Crystal & Space group & System & Functional & Remark & ²⁹Si HFC Axx (principal value of smallest magnitude) [MHz] & ²⁹Si principal hyperfine coupling constant (intermediate in magnitude) [MHz] & ²⁹Si A-tensor eigenvalue of greatest magnitude [MHz] \\
\hline
elemental silicon & - & (Pt_Si–Sn_Si) defect complex, charge -1, spin 1/2, about C1 symmetry, nucleus: Si with 4 Si at 2.36 Å, 5.9 Å from the atom with the most spin, mean of 2 alike & HSE06 & sensitive to the k-mesh; rough, as it's sensitive to the k-mesh; the isotropic part lacks core polarization & -28.1 & -28.9 & -40.1 \\
quartz (silicon(IV) oxide) & P3221 & (Hf_Si–N_O) defect complex, charge +2, spin 1/2, about C1 symmetry, nucleus: Si with 3 O at 1.58 to 1.70 Å and 1 N at 1.80 Å, 1.8 Å from the atom with the most spin & HSE06 & the isotropic part lacks core polarization & 12.3 & 16.5 & 17.7 \\